amorphous In-Zn oxide (In:Zn = 1:1), O atom (bonded to 2 In and 2 Zn; 2.76 Å from the defect) at an O vacancy holding one H (charge +1; as H on metal; the missing O was bonded to 1 In and 3 Zn; nearest metals Zn at 1.9 Å, In at 1.9 Å, Zn at 2.1 Å, Zn at 2.6 Å and Zn at 3.3 Å) by r2SCAN (remark: not checked against measurements; a learned potential made the glass; without the cell's charged background, about 0.2 eV higher per unit of positive charge; with the core hole its sign may differ) → initial-state O 1s binding-energy shift (relative to its element's mean in the defect-free film) 0.59 eV, initial-state O 1s binding-energy shift (relative to the same atom without the defect) 0.35 eV
amorphous In-Zn-O with In:Zn = 1:5, O atom (bonded to 1 In and 3 Zn; 4.00 Å from the defect) at an O vacancy (charge +2; the missing O was bonded to 2 In and 2 Zn; nearest metals In at 1.8 Å, Zn at 2.2 Å, Zn at 2.5 Å, In at 2.9 Å and Zn at 3.2 Å) by r2SCAN (remark: not checked against measurements; a learned potential made the glass; without the cell's charged background, about 0.2 eV higher per unit of positive charge; with the core hole its sign may differ) → initial-state O 1s binding-energy shift (relative to its element's mean in the defect-free film) -0.30 eV, initial-state O 1s binding-energy shift (relative to the same atom without the defect) -0.14 eV
amorphous InGaZnO_x (In/Ga/Zn molar ratio 2/1/2), O atom (neighbours Ga at 1.84 Å (which has 4 O), Zn at 2.09 Å (4 O), In at 2.23 Å (6 O), In at 2.30 Å (6 O)), quenched structure 4, no defects by r2SCAN (remark: not checked against measurements; a learned potential made the glass) → initial-state O 1s binding-energy shift (relative to its element's mean in the defect-free film) 0.07 eV
amorphous InGaZnO_x (In/Ga/Zn molar ratio 1/1/2), O atom (bonded to 1 Ga and 3 Zn; 3.26 Å from the defect) at interstitial H (charge +1; as a hydroxyl; nearest metals Zn at 2.3 Å, Zn at 2.5 Å, Ga at 2.5 Å, In at 2.9 Å and Ga at 3.0 Å) by r2SCAN (remark: not checked against measurements; a learned potential made the glass; without the cell's charged background, about 0.2 eV higher per unit of positive charge; with the core hole its sign may differ) → initial-state O 1s binding-energy shift (relative to its element's mean in the defect-free film) -0.06 eV, initial-state O 1s binding-energy shift (relative to the same atom without the defect) 0.02 eV
amorphous InGaZnO_x (In/Ga/Zn molar ratio 2/1/1), O atom (bonded to 3 In; to 4 In without the defect; 2.96 Å from the defect) at interstitial H (charge -1; as H on metal; nearest metals In at 1.7 Å, In at 2.1 Å, Zn at 2.5 Å, In at 3.2 Å and In at 3.4 Å) by r2SCAN (remark: not checked against measurements; a learned potential made the glass; usually not the lowest form at this charge; includes a lasting rearrangement of the glass; without the cell's charged background, about 0.2 eV higher per unit of positive charge; with the core hole its sign may differ) → initial-state O 1s binding-energy shift (relative to its element's mean in the defect-free film) 0.16 eV, initial-state O 1s binding-energy shift (relative to the same atom without the defect) -0.28 eV
melt-quenched amorphous InGaZnO4 (quench rate 270 K/ps), O atom (bonded to 3 In and 1 Zn; 3.13 Å from the defect) at an O vacancy (charge 0; the missing O was bonded to 2 In and 1 Ga; nearest metals Ga at 1.1 Å, In at 2.0 Å, In at 3.0 Å, Zn at 3.2 Å and In at 3.6 Å) by r2SCAN (remark: not checked against measurements; a learned potential made the glass; includes a lasting rearrangement of the glass; with the core hole its sign may differ) → initial-state O 1s binding-energy shift (relative to its element's mean in the defect-free film) -0.11 eV, initial-state O 1s binding-energy shift (relative to the same atom without the defect) -0.54 eV
amorphous InGaZnO_x (In/Ga/Zn molar ratio 3/1/2), O atom (bonded to 3 In and 1 Zn; to 3 In and 1 Ga without the defect; 1.74 Å from the defect) at an O vacancy (charge +2; the missing O was bonded to 3 In and 1 Zn; nearest metals Zn at 1.9 Å, In at 1.9 Å, In at 2.6 Å, In at 2.9 Å and In at 3.0 Å) by r2SCAN (remark: not checked against measurements; a learned potential made the glass; without the cell's charged background, about 0.2 eV higher per unit of positive charge; with the core hole its sign may differ) → initial-state O 1s binding-energy shift (relative to its element's mean in the defect-free film) 0.12 eV, initial-state O 1s binding-energy shift (relative to the same atom without the defect) -0.68 eV
amorphous InGaZnO_x (In/Ga/Zn molar ratio 1/3/2), O atom (bonded to 3 In and 1 Zn; 3.48 Å from the defect) at interstitial H (charge +1; as a hydroxyl; nearest metals Zn at 2.4 Å, Zn at 2.5 Å, In at 2.6 Å, Zn at 2.7 Å and Zn at 3.0 Å) by r2SCAN (remark: not checked against measurements; a learned potential made the glass; without the cell's charged background, about 0.2 eV higher per unit of positive charge; with the core hole its sign may differ) → initial-state O 1s binding-energy shift (relative to its element's mean in the defect-free film) -0.40 eV, initial-state O 1s binding-energy shift (relative to the same atom without the defect) 0.25 eV
glassy Ga2O3, O atom (bonded to 2 Ga; 3.07 Å from the defect) at an O vacancy holding one H (charge +1; as H on metal; the missing O was bonded to 4 Ga; nearest metals Ga at 1.8 Å, Ga at 2.1 Å, Ga at 2.2 Å, Ga at 2.3 Å and Ga at 3.4 Å) by r2SCAN (remark: not checked against measurements; a learned potential made the glass; without the cell's charged background, about 0.2 eV higher per unit of positive charge; with the core hole its sign may differ) → initial-state O 1s binding-energy shift (relative to its element's mean in the defect-free film) -0.90 eV, initial-state O 1s binding-energy shift (relative to the same atom without the defect) 0.17 eV
amorphous In-Ga-Zn oxide (In:Ga:Zn = 1:3:6), O atom (bonded to 1 In and 3 Zn; 2.82 Å from the defect) at interstitial H (charge -1; as a hydroxyl; nearest metals Zn at 2.4 Å, Zn at 2.4 Å, Zn at 2.6 Å, Ga at 2.7 Å and Ga at 2.8 Å) by r2SCAN (remark: not checked against measurements; a learned potential made the glass; metals trap two of the electrons, and in HSE06 such forms are almost never as stable as charge +1; includes a lasting rearrangement of the glass; without the cell's charged background, about 0.2 eV higher per unit of positive charge; with the core hole its sign may differ) → initial-state O 1s binding-energy shift (relative to its element's mean in the defect-free film) 0.14 eV, initial-state O 1s binding-energy shift (relative to the same atom without the defect) -0.33 eV
amorphous InGaZnO_x (In/Ga/Zn molar ratio 1/1/4), O atom (bonded to 1 Ga and 2 Zn; 3.72 Å from the defect) at interstitial H (charge -1; as a hydroxyl; nearest metals Zn at 2.4 Å, Zn at 2.6 Å, Zn at 2.6 Å, Ga at 2.7 Å and In at 2.7 Å) by r2SCAN (remark: not checked against measurements; a learned potential made the glass; the structure isn't a minimum in HSE06; it may ionize in a larger cell; metals trap two of the electrons, and in HSE06 such forms are almost never as stable as charge +1; without the cell's charged background, about 0.2 eV higher per unit of positive charge; with the core hole its sign may differ) → initial-state O 1s binding-energy shift (relative to its element's mean in the defect-free film) -0.10 eV, initial-state O 1s binding-energy shift (relative to the same atom without the defect) -0.02 eV
amorphous In-Ga-Zn oxide (In:Ga:Zn = 2:2:1), O atom (bonded to 3 In and 1 Ga; 2.99 Å from the defect) at interstitial H (charge +1; as a hydroxyl; nearest metals Ga at 2.3 Å, Ga at 2.5 Å, Ga at 2.5 Å, In at 2.6 Å and Zn at 3.0 Å) by r2SCAN (remark: not checked against measurements; a learned potential made the glass; without the cell's charged background, about 0.2 eV higher per unit of positive charge; with the core hole its sign may differ) → initial-state O 1s binding-energy shift (relative to its element's mean in the defect-free film) 0.15 eV, initial-state O 1s binding-energy shift (relative to the same atom without the defect) 0.10 eV